[HSE06@PBE] HfZrO4 in P21/c: calculated E_gap = 5.69 eV
[GLLB-SC] SnSiO4 in #82: calculated E_gap = 6.43 eV